DFT results

DFT (r2SCAN) gives rock-salt SrTe [Fm-3m] a bulk modulus of 35 GPa. As measured, it has a bulk modulus of 40 GPa.
DFT (r2SCAN) gives orthorhombic LiNbN2 [Pnma] a bulk modulus of 119 GPa.
DFT (r2SCAN) gives Ca3Ga3TaSi2O14 [P321] a bulk modulus of 113 GPa.
DFT (r2SCAN) gives Sc4Hf3O12 [P-1] a bulk modulus of 197 GPa.